* H3O⁺-mediated Si–O bond hydrolysis in Si(OH)F2–OSiH3 (SiO2 cluster model) in aqueous solution, 1 further explicit water, etchant at 1 mol/L, associative path: PBE0-D3(BJ)/SMD//B3LYP-D4 (remark: this method missed its lab check; with so few waters the separated reactants lie too high, so the etchant seems too reactive) Gibbs energy of the product complex relative to the separated reactants (25 °C) 47.9 kJ/mol
* Al-P bond breaking by HCl(aq) in AlP modeled as an AlCl2(H2O)-PH2 cluster, 3 further explicit waters, etchant at 1 mol/L, its parts already together, a path on which the metal first binds the new group: LC-ωPBE-D3(BJ)/SMD//B3LYP-D4 (remark: this method missed its lab check; includes the metal's uptake of water; the metal may hold too few waters) Gibbs energy of the product complex relative to the separated reactants (25 °C) -92.9 kJ/mol
* the aqueous cleavage of the B-O bond of BF2-OSi(OH)3 (a cluster model of borosilicate glass) by H3PO4 with H3O⁺, 3 further explicit waters, etchant at 1 mol/L, its parts already together, associative path: PBE0-D3(BJ)/SMD//B3LYP-D4 (remark: this method missed its lab check) Gibbs energy of the product complex relative to the separated reactants (25 °C) -10.2 kJ/mol
* the aqueous cleavage of the Si-O bond of Si(OH)2F-OSi(OH)3 (a cluster model of SiO2) by acid hydrolysis with H3O⁺, 4 further explicit waters, etchant at 1 mol/L, associative path: r²SCAN-D4/SMD//B3LYP-D4 (remark: this method missed its lab check; probably too high, as the hydronium must stay beside the bond) Gibbs energy of the product complex relative to the separated reactants (25 °C) 34.1 kJ/mol
* reaction of the OH⁻ anion with Sn(OH)3–OSn(OH)3 (model compound for SnO2) that cleaves the Sn–O linkage in water, 6 further explicit waters, etchant at 1 mol/L, hydrolysis: LC-ωPBE-D3(BJ)/SMD//B3LYP-D4 (remark: this method missed its lab check; includes the metal's uptake of water; the metal may hold too few waters; forms with a further bridge, which can be much lower, were left out) Gibbs energy of the product complex relative to the separated reactants (25 °C) -145.4 kJ/mol
* HF-mediated hydrolytic cleavage of the Si–F bond of SiH3-F in water, 3 further explicit waters, etchant at 1 mol/L, associative path: ωB97M-V/SMD//B3LYP-D4 (remark: this method missed its lab check) Gibbs energy of the product complex relative to the separated reactants (25 °C) 42.8 kJ/mol
* Si–N scission reaction between F⁻ and a water-solvated silicon nitride cluster (Si(OH)3-NHSiH3), 6 further explicit waters, etchant at 1 mol/L, associative path: LC-ωPBE-D3(BJ)/SMD//B3LYP-D4 (remark: this method missed its lab check) Gibbs energy of the product complex relative to the separated reactants (25 °C) -8.6 kJ/mol
* Mo-O bond breaking by H3PO4(aq) in MoO3 modeled as a MoO2(OH)-OMoO2OH cluster, 4 further explicit waters, etchant at 1 mol/L, a path on which the metal first binds the new group: ωB97M-V/C-PCM//B3LYP-D4 (remark: this method missed its lab check; includes the metal's uptake of water; the metal may hold too few waters; forms with a further bridge, which can be much lower, were left out) Gibbs energy of the product complex relative to the separated reactants (25 °C) -22.0 kJ/mol
* aqueous Ge(OH)3-OSiH3 + H3PO4 reaction (Ge–O cleavage, SiGe oxide cluster model), 1 further explicit water, etchant at 1 mol/L, associative path: ωB97M-V/SMD//B3LYP-D4 (remark: this method missed its lab check) Gibbs energy of the product complex relative to the separated reactants (25 °C) 18.1 kJ/mol
* Si-O bond breaking by H3PO4(aq) in SiO2 modeled as a SiF3-OSi(OH)3 cluster, 1 further explicit water, etchant at 1 mol/L, associative path: LC-ωPBE-D3(BJ)/SMD//B3LYP-D4 (remark: this method missed its lab check) Gibbs energy of the product complex relative to the separated reactants (25 °C) 25.3 kJ/mol